| formula | symmetry | case | functional | remark | maximum zone-center phonon frequency (no LO-TO splitting) [cm-1] |
|---|---|---|---|---|---|
| TaNbP2 | Imm2 | -0.5% [100] uniaxial strain | PBE | doubtful: the k-mesh, or the interpolation on it, may be too coarse; without LO-TO splitting | 393 |